DFT results

* AgMnS2 (space group P-1): r2SCAN meta-GGA valence-band separation Ev1 − Ev2 within the VBM spin channel 0.37 eV
* V2GaSn2 (space group Cmce): r2SCAN meta-GGA C_abs/V of a small sphere in water (400–700 nm) 10 μm²/μm³, C_abs/V of a small sphere in water (700–1350 nm) 3.7 μm²/μm³
* FrCoCl3 (space group P63/mmc): r²SCAN+U+rVV10 Pugh's ratio B/G 1.81, vl 2.84 km/s, shear wave velocity 1.60 km/s, average elastic wave velocity vm 1.78 km/s, Debye temperature θD 176 K, theoretical minimum κL 0.37 W/(m·K)
* RuInSn (space group P4/nmm): r2SCAN meta-GGA imaginary dielectric function ε2 (interband only) at 0.5 eV 0.26, imaginary dielectric function ε2 (interband only) at 0.75 eV 0.82, imaginary dielectric function ε2 (interband only) at 1 eV 4.0, imaginary dielectric function ε2 (interband only) at 1.25 eV 9.6, imaginary dielectric function ε2 (interband only) at 1.5 eV 14, imaginary dielectric function ε2 (interband only) at 2 eV 15
* MnSnS2 (space group R-3m): r2SCAN meta-GGA Vzz(S) 3.17 ×10²¹ V/m², asymmetry parameter of the electric field gradient at S 0.00, magnitude of the S quadrupole coupling constant 5.32 MHz, frequency of the uppermost S NQR line 2.66 MHz
* BaLaCrO4 (space group I4mm): r²SCAN+U shifted to the HSE06 gap static index of refraction (electronic only) 2.11, electronic part of the relative permittivity (εel) 4.46, n at 589 nm 2.16, long-wavelength refractive-index anisotropy 0.061, birefringence at 589 nm 0.066, Abbe's number 32
* Sr2Cu2HfSe5 (space group C2/m): r2SCAN meta-GGA K0 52 GPa
* Rh3Ir4 (space group I4/mmm): r2SCAN meta-GGA calculated Eg^SOC 0.00 eV